{"compound": "asymmetric 40.5° grain boundary (5 -14 3)/(-5 -13 6) (Σ23) in bcc W", "method": "r²SCAN + Landauer transport", "remark": "this method missed its lab check", "specific resistance [fΩ m²]": 1.53, "mean electron reflection probability (incident from the (5 -14 3) grain) [%]": 57.1, "mean electron reflection probability (incident from the (-5 -13 6) grain) [%]": 56.1, "Landauer conductance per area [×10¹⁵ S/m²]": 0.3695}